At the r²SCAN+rVV10 level, a loss peak (mostly the N-H stretch of NH bonded to two Si) in the infrared difference spectrum (after less before, reacting groups only, field normal to the surface, 20 cm-1 line width) of the step N-HfCl(NH2)2* + NH3 → N-Hf(NH2)3* + HCl (earlier: HfCl4 binds at N-H and loses Cl as HCl, then NH3 replaces the grafted group's Cl with NH2, releasing HCl (twice)) on β-Si3N4(0001) with NH2 and NH coverages of 6.0 and 6.0 nm⁻² (in-plane cell area of 1.5 nm²) (remark: such values missed their lab check in r2SCAN+rVV10; the product may have lower forms) shows a harmonic frequency of 3438 cm⁻¹.
At the DFT-PBEsol level, the band of the bend of OH bonded to Si (mixed with the Si-O stretch of OH bonded to Si; motion of the slab's own bonds; the highest in wavenumber of 3 such; 2 modes per cell) at the reacting site before the step O-H* + O-Si(nPr)Cl2* → (O)2Si(nPr)Cl* + HCl (earlier: Si(nPr)Cl3 binds at O-H and loses Cl as HCl) on amorphous SiO2 with 4.1 OH per nm² (1.5 nm² cell) (remark: such values missed their lab check in r2SCAN+rVV10; one small patch, and a learned potential made the glass) shows a harmonic freq. (intensity-weighted avg.) of 1039 cm⁻¹.
According to DFT-PBEsol, the band of the S-H stretch of hydrogen-bonded SH2 bonded to Zn (the higher in wavenumber of 2 such; one mode per cell) at the reacting site before the step S-H* + MoO2Cl2 → S-MoO2Cl* + HCl on cubic (zinc-blende) ZnS(110) with H2S adsorbed two-thirds molecularly and one-third dissociatively as SH and H, at one molecule per surface Zn site (in-plane cell area of 1.2 nm²) has a harmonic frequency of 2057 cm⁻¹.
At the r²SCAN+rVV10 level, the band of the C-H stretch of CH2 bonded to three Ru (the higher in wavenumber of 2 such; one mode per cell) at the reacting site after the step Me* → CH2* + H* (earlier: Me is adsorbed alone) on adsorbate-free Ru(0001) (in-plane cell area of 1.0 nm²) (remark: such values missed their lab check in r2SCAN+rVV10; the product may have lower forms) shows a harmonic frequency of 3037 cm⁻¹, a ν_anh (Morse estimate) of 2901 cm⁻¹ and a harmonic frequency with H replaced by D of 2230 cm⁻¹.
At the DFT (r2SCAN) level, the S_N–Be_Ga complex in alpha-GaN (charge 0, Cs symmetry, local vibrational mode: the 5th highest of 5, mostly of atoms other than the defect's Be, in a phonon gap) (remark: its lab check passed, but had no case like this) shows a harmonic vibrational frequency of 364 cm⁻¹ and a harmonic LVM frequency with S-34 replacing one S-32 atom located 2.14 Å from the defect's Be atom of 359 cm⁻¹.
At the DFT-PBEsol level, the band of the symmetric Rh-O stretch of O bonded to C and three Rh (mixed with the skeletal bend at Rh bonded to O and 9 Rh; one mode per cell) at the reacting site before the step OMe* + H* → MeOH (earlier: MeOH dissociates at a bond to H) on adsorbate-free Rh(111) (in-plane cell area of 1.0 nm²) (remark: such values missed their lab check in r2SCAN+rVV10) shows a harmonic frequency of 321 cm⁻¹.
According to r²SCAN+rVV10, the band of the wag of SiH2 bonded to three Ir (mixed with the in-plane vibration of H bonded to three Ir; one mode per cell) at the reacting site before the step SiH3* → SiH2* + H* (earlier: SiH4 dissociates at its bond to H) on adsorbate-free Ir(111) (in-plane cell area of 1.0 nm²) (remark: such values missed their lab check in r2SCAN+rVV10; one H had left the Si atom beforehand, which the equation doesn't show) has a harmonic frequency of 674 cm⁻¹ and a harmonic frequency with H replaced by D of 484 cm⁻¹.
At the rev-vdW-DF2 level, the band of the symmetric Mo-Si stretch of SiH bonded to four Mo (one mode per cell) at the reacting site after the step SiH3* → SiH2* + H* (earlier: SiH4 dissociates at its bond to H) on adsorbate-free Mo(110) (in-plane cell area of 1.1 nm²) (remark: such values missed their lab check in r2SCAN+rVV10; the product may have lower forms) shows a harmonic frequency of 367 cm⁻¹.
At the r²SCAN+rVV10 level, the band of the bend of OH bonded to two Al (the highest in wavenumber of 4 such; 4 modes per cell) at the reacting site after the step O-H* + MoF6 → O-MoF5* + HF on hydroxylated α-Al2O3(0001) with a bridging OH density of 15.3 nm⁻² (in-plane cell area of 1.4 nm²) (remark: such values missed their lab check in r2SCAN+rVV10; the product may have lower forms) shows a harmonic freq. (intensity-weighted avg.) of 963 cm⁻¹ and a harmonic frequency with H replaced by D of 739 cm⁻¹.
At the r²SCAN+rVV10 level, a gain peak (mostly the bend of OH bonded to Al and Hf) in the infrared difference spectrum (after less before, reacting groups only, field normal to the surface, 20 cm-1 line width) of the step O-H* + Hf(NMe2)4 → O-Hf(NMe2)3* + HNMe2 on AlN(10-10) slab with a single H adsorbed on every top-layer N and a single OH on every top-layer Al (in-plane cell area of 0.9 nm²) (remark: noisy force constants; the product may have lower forms) shows a harmonic frequency of 1043 cm⁻¹.
According to rev-vdW-DF2, the band of the bend of CH bonded to two C and Hf (the 2nd highest in wavenumber of 6 such; 2 modes per cell) at the reacting site after the step O-H* + HfCp2Cl2 → O-Hf(C5H5)2Cl* + HCl on HfO2(-111) (monoclinic, hydroxylated, terminal OH 2.3/nm², bridging OH 2.3/nm²) (in-plane cell area of 1.3 nm²) (remark: such values missed their lab check in r2SCAN+rVV10; the product may have lower forms) has a harmonic freq. (intensity-weighted avg.) of 1254 cm⁻¹.
According to DFT-PBEsol, the band of the bend of OH bonded to Ga and W (mixed with the symmetric Ga-O stretch of OH bonded to Ga and W; the 2nd highest in wavenumber of 3 such; one mode per cell) at the reacting site after the step O-WF5* + H2O → O-WF4(OH)* + HF (earlier: WF6 binds at O-H and loses F as HF) on amorphous InGaZnO4 with 6.9 OH per nm² (1.2 nm² cell) (remark: such values missed their lab check in r2SCAN+rVV10; one small patch, and a learned potential made the glass; the product may have lower forms) has a harmonic frequency of 682 cm⁻¹.
According to r²SCAN+rVV10, a loss peak (mostly the Si-H stretch of SiH bonded to Ge and two Si) in the infrared difference spectrum (after less before, reacting groups only, field normal to the surface, 20 cm-1 line width) of the step SiHCl3(g) → SiHCl2* + Cl* (at two bonded surface atoms (bare Ge and bare Ge)) on Si(110) surface with all other sites capped by H (in-plane cell area of 1.3 nm²) (remark: the product may have lower forms) has a harmonic frequency of 2131 cm⁻¹.
At the r²SCAN+rVV10 level, the band of the torsion of SH bonded to Ge (one mode per cell) at the reacting site before the step S-H* + HfCl4 → S-HfCl3* + HCl on Ge(100)-(2×1), with one SH and one H on each dimer, and every SH on the same side of the row (1.3 nm² cell) shows a harmonic frequency of 307 cm⁻¹ and a harmonic frequency with H replaced by D of 222 cm⁻¹.
At the DFT (r2SCAN) level, Si on Ga's site in zinc-blende GaP (F-43m) (charge +1, Td symmetry, local vibrational mode: the only one, 3-fold degenerate) shows a harmonic vibrational frequency of 456 cm⁻¹, a harmonic wavenumber for a supercell of 64 lattice sites with single-k-point sampling of 460 cm⁻¹ and a harmonic LVM frequency ω with ³⁰Si instead of ²⁸Si as the defect Si atom of 448 cm⁻¹.
At the RPBE at r²SCAN's lattice level, the O_i–Cl_C complex in 4H-SiC (4H polytype, charge 0, Cs symmetry, local vibrational mode: the only one found about its light atoms) shows a harmonic vibrational frequency of 1023 cm⁻¹.
According to DFT (r2SCAN), the P_Te–As_Te complex in zinc blende CdTe (F-43m, cubic) (charge +2, C1 symmetry, local vibrational mode: the highest of 5 found about its light atoms, mainly a stretch of As-P) (remark: the defect has a further local mode, which wasn't calculated) has a harmonic vibrational frequency of 328 cm⁻¹ and a harmonic wavenumber for a supercell of 64 lattice sites with single-k-point sampling of 328 cm⁻¹.